Calculations on the (10-2) surface of cadmium pyroborate (Cd2B2O5) (space group #2) with r2SCAN yield a surface energy per unit area of 0.46 J m-2.
Calculations on the (101) surface of Y3VO6 (space group Ibca) with r2SCAN (remark: may be polar) yield a surface energy per unit area of 1.24 J m-2.